DFT results

| crystal | symmetry | method | compression modulus [GPa] |
|---|---|---|---|
| Ag2 Cu3 | R-3m | HSE06 | 106 |
| Ca8Mg6AlCd | Cmmm | SevenNet-l3i5 (machine-learned potential) | 27 |